Simulation summary

formula, case, theory, remark, result
CdI2-type ZnBr2 antiparallel bilayer on the sliding pathway from AbC AcB to AbC BaC, "sites labeled bottom to top, uppercase for anions and lowercase for cations", HSE06-D3(BJ) on r2SCAN+rVV10 geometries, not checked against measurements, "Δ(V_vac,top − V_vac,bottom) -1.8 mV; 2D ferroelectric polarization (half the magnitude of the out-of-plane dipole change per area on switching) 0.008 pC/m"
parallel bilayer of H-WTe2 on PtS2 sliding from AbC AbA to AbC BcB stacking, "stacking listed bottom to top, anions in uppercase, layers strained to a common in-plane lattice constant", HSE06-D3(BJ) on r2SCAN+rVV10 geometries, not checked against measurements, "Δ(V_vac,top − V_vac,bottom) -39.2 mV; 2D ferroelectric polarization (half the magnitude of the out-of-plane dipole change per area on switching) 0.174 pC/m"
an antiparallel bilayer of CdI2-type PbBr2 sliding from AbC AcB to AbC BaC stacking, "sites lettered from the bottom, anions in capitals", r2SCAN+rVV10, not checked against measurements, "Δ(V_vac,top − V_vac,bottom) 69.3 mV; 2D ferroelectric polarization (half the magnitude of the out-of-plane dipole change per area on switching) 0.307 pC/m; interlayer adhesion energy 10.26 meV/Å^2; energy barrier to lateral sliding of the layers 20.46 meV per unit cell; sliding energy barrier per unit area 1.234 meV/Å^2; maximum interfacial shear stress between the sliding layers 253 MPa"
a bilayer of ZrSSe (Se-Zr-S from the bottom) on PtSe2 sliding from AbC AbC to AbC BcA stacking, "sites lettered from the bottom, anions in capitals, strained to a common lattice", HSE06-D3(BJ) on r2SCAN+rVV10 geometries, not checked against measurements, "Δ(V_vac,top − V_vac,bottom) -8.6 mV; 2D ferroelectric polarization (half the magnitude of the out-of-plane dipole change per area on switching) 0.038 pC/m"
parallel bilayer of H-WTe2 on HfS2 sliding from AbC AbA to AbC BcB stacking, "stacking listed bottom to top, anions in uppercase, layers strained to a common in-plane lattice constant", HSE06-D3(BJ) on r2SCAN+rVV10 geometries, "not checked against measurements; rough, as the gap is nearly or fully closed", "Δ(V_vac,top − V_vac,bottom) -58.7 mV; 2D ferroelectric polarization (half the magnitude of the out-of-plane dipole change per area on switching) 0.260 pC/m"
bilayer of α-In2Se3-type Ga2Te3 (fourfold side down) sliding from AbBcA BaAcB to AbBcA CbBaC stacking, "sites labeled bottom to top, uppercase for anions and lowercase for cations", rev-vdW-DF2, "not checked against measurements; rough, as the gap is nearly or fully closed; a layer's own planes slip at some shifts, so it may keep its form only by symmetry", "Δ(V_vac,top − V_vac,bottom) -12.2 mV; 2D ferroelectric polarization (half the magnitude of the out-of-plane dipole change per area on switching) 0.054 pC/m"
parallel MgBr2 (top)/SnSe2 (bottom) bilayer along the AbC AbC → AbC BcA sliding path, "stacking listed bottom to top, anions in uppercase, layers strained to a common in-plane lattice constant", HSE06-D3(BJ) on r2SCAN+rVV10 geometries, not checked against measurements, "Δ(V_vac,top − V_vac,bottom) -17.5 mV; 2D ferroelectric polarization (half the magnitude of the out-of-plane dipole change per area on switching) 0.077 pC/m"